First-principles data

When CdWN2 in P63/mmc (on the lattice of ZnWN2) is calculated with r2SCAN, the Debye temperature from elastic wave velocities is 558.1 K.
We ran PBEsol on Mg2SnS4 (magnesium tin sulfide) in P-3m1, trigonal and found that its Debye temperature from elastic wave velocities is 324.1 K.
We ran HSE06 on NaLiCoS2 (sodium lithium cobalt sulfide) in Cm, monoclinic and found that its Debye temperature from elastic wave velocities is 376.9 K.
We ran PBEsol on the Ba-Ag-Zn-Pb compound BaAg2ZnPb in Imm2, orthorhombic and found that its Debye temperature from elastic wave velocities is 160.1 K.